Simulation summary

When trigonal ordered PdTe1.5S0.5 (P-3m1) (species: S, start: crystal) is calculated with r²SCAN+rVV10 (remark: the crystal is unstable), the mean energy to give off all its S as a solid is -0.16 eV per S atom.